Simulation summary

Within LAK on r2SCAN geometries, an O atom (bonded to 3 In and 1 Ga at 1.89 to 2.26 Å) in InGaZnO₄ in a low-density amorphous state at 5.53 g/cm³ (melt-quench model no. 3, without defects) (remark: such values missed their lab check; a learned potential made the glass) is found to have an electric quadrupole coupling constant C_Q of the O-17 nucleus of 2.03 MHz.